Calculated properties

## RhAl3O6 [P2_1/c, #14]
r2SCAN+rVV10 results
formation energy from the elements: -2.72 eV per atom

## perovskite calcium stannate
r²SCAN results
formation energy from the elements: -2.50 eV per atom